BaVF6 (R-3) by HSE => volume 14.3 Å³ per atom
CsKS2 (P-62m) by GGA-PBEsol => volume 34.4 Å³ per atom